DFT results

cadmium(II) telluride (space group F-43m) (in compression along [111], other stresses relaxed) was studied in DFT-r2SCAN (remark: past the first instability in r2SCAN), where its d(Cd–Te) of the most stretched bond at compressive strain ε_c = 26% equals 2.881 Å, its d(Cd–Te) of the most stretched bond at compressive strain ε_c = 28% equals 2.897 Å and its d(Cd–Te) of the most stretched bond at compressive strain ε_c = 30% equals 2.917 Å.